With r2SCANh, we obtain for calcite-type FeBO3 [R-3c] an E$_{g}$ (r2SCANh) of 3.11 eV and an offset of the lowest direct bandgap above the fundamental bandgap with the r2SCANh hybrid functional of 0.00 eV.
Calculations on Lu$_{2}$MgGe$_{2}$ [P4/mbm] with r2SCAN yield a magnetic moment per atom of 0.00 μ_B/atom.
With r2SCAN+rVV10, we obtain for PbYCl$_{5}$ [C2/c] a formation energy from the elements of -2.08 eV/atom.
Calculations on Li$_{11}$Sr$_{2}$N$_{5}$ [Cmmm] with r2SCAN yield an average volume per atom of 13.2 Å³/atom.
With r2SCAN, we obtain for Mn$_{5}$Pt$_{2}$Ga [I4/mmm] a mass density of 10.54 g/cm³, a signed distance to the hull of all other phases (positive above) of 3 meV/atom, an atomisation energy per atom of 4.29 eV/atom and a N(E$_{F}$) of 0.47 per eV per atom.
Calculations on Rb$_{3}$Y$_{2}$Cl$_{9}$ [P321] with r2SCAN+rVV10 yield a mass density of 2.95 g/cm³ and an atomisation energy per atom of 4.19 eV/atom.
Calculations on NaSiO(OH)$_{3}$ [R3] with r2SCAN+rVV10 yield an average volume per atom of 10.6 Å³/atom.
Calculations on CsBiHg2Br6 [Pc] with HSE06 yield a computed E$_{g}$ (direct) of 3.01 eV.
With HSE06, we obtain for AgBiO$_{2}$ [P2$_{1}$/m] a computed bandgap of 2.52 eV.
With r2SCAN+U, we obtain for BaMn$_{2}$O$_{5}$ [R$\bar{3}$m] a largest local moment of 2.69 μB, a μ_0M_s of 0.34 T and a min(E$_{non}$-FM) − E$_{FM}$ of -59 meV per magnetic atom.
With r2SCAN+rVV10, we obtain for FrKS$_{3}$ [Cmc2$_{1}$] a magnetic moment per atom of 0.00 μ_B/atom.
With r2SCAN+D4, we obtain for GaOBr [Pca2$_{1}$] a mass density of 4.30 g/cm³ and a signed distance to the hull of all other phases (positive above) of 5 meV/atom.